LaMnIrGe2 (I-4m2, no. 119) by r²SCAN => average partial charge on lanthanum by Bader partitioning 1.51 e, average partial charge on manganese by Bader partitioning 0.65 e, average partial charge on iridium by Bader partitioning -1.17 e, average partial charge on germanium by Bader partitioning -0.50 e
Zr2Rh2BiAs (Pm, no. 6) by r²SCAN => average partial charge on zirconium by Bader partitioning 1.66 e, average partial charge on rhodium by Bader partitioning -1.15 e, average partial charge on bismuth by Bader partitioning -0.34 e, average partial charge on arsenic by Bader partitioning -0.68 e
Mo2GeC (P63/mmc, no. 194) by r²SCAN => average partial charge on molybdenum by Bader partitioning 0.99 e, average partial charge on germanium by Bader partitioning -0.49 e, average partial charge on carbon by Bader partitioning -1.49 e
Sc6FeBi2 (P-62m) by r²SCAN => average partial charge on scandium by Bader partitioning 1.26 e, average partial charge on iron by Bader partitioning -3.45 e, average partial charge on bismuth by Bader partitioning -2.06 e
Na2SnTeO6 (P21/c, no. 14) by r²SCAN => average partial charge on sodium by Bader partitioning 0.88 e, average partial charge on tin by Bader partitioning 2.65 e, average partial charge on tellurium by Bader partitioning 3.50 e, average partial charge on oxygen by Bader partitioning -1.32 e
Co13Ni16 (I-43m, no. 217) by r²SCAN => average partial charge on cobalt by Bader partitioning 0.08 e, average partial charge on nickel by Bader partitioning -0.07 e
C16H24O6 (P-1, no. 2) by r2SCAN+rVV10 => average partial charge on carbon by Bader partitioning 0.33 e, average partial charge on hydrogen by Bader partitioning 0.08 e, average partial charge on oxygen by Bader partitioning -1.20 e
Cs6Po2O (P-3m1) by r2SCAN+rVV10 => average partial charge on cesium by Bader partitioning 0.71 e, average partial charge on polonium by Bader partitioning -1.41 e, average partial charge on oxygen by Bader partitioning -1.46 e
RbPuV2O8 (C2/m) by r2SCAN+U => average partial charge on rubidium by Bader partitioning 0.92 e, average partial charge on plutonium by Bader partitioning 2.75 e, average partial charge on vanadium by Bader partitioning 2.28 e, average partial charge on oxygen by Bader partitioning -1.03 e
NaBr·2H2O (P21/c, no. 14) by r2SCAN+rVV10 => average partial charge on sodium by Bader partitioning 0.89 e, average partial charge on oxygen by Bader partitioning -1.25 e, average partial charge on hydrogen by Bader partitioning 0.59 e, average partial charge on bromine by Bader partitioning -0.76 e
BaSnAs2 (I4/mcm, no. 140) by r2SCAN+rVV10 => average partial charge on barium by Bader partitioning 1.32 e, average partial charge on tin by Bader partitioning 0.72 e, average partial charge on arsenic by Bader partitioning -1.02 e
Zr6ZnIn (P4/mmm, no. 123) by r²SCAN => average partial charge on zirconium by Bader partitioning 0.48 e, average partial charge on zinc by Bader partitioning -1.37 e, average partial charge on indium by Bader partitioning -1.51 e
CaPbMo2O8 (P-3m1, no. 164) by r²SCAN => average partial charge on calcium by Bader partitioning 1.67 e, average partial charge on lead by Bader partitioning 1.54 e, average partial charge on molybdenum by Bader partitioning 2.71 e, average partial charge on oxygen by Bader partitioning -1.08 e
Sc2NiIrAl4 (Amm2) by r²SCAN => average partial charge on scandium by Bader partitioning 1.57 e, average partial charge on nickel by Bader partitioning -3.19 e, average partial charge on iridium by Bader partitioning -4.38 e, average partial charge on aluminum by Bader partitioning 1.11 e
TaAl12 (Im-3, no. 204) by r²SCAN => average partial charge on tantalum by Bader partitioning -2.10 e, average partial charge on aluminum by Bader partitioning 0.18 e
K3SiPo3 (C2/m, no. 12) by r2SCAN+rVV10 => average partial charge on potassium by Bader partitioning 0.78 e, average partial charge on silicon by Bader partitioning 0.39 e, average partial charge on polonium by Bader partitioning -0.91 e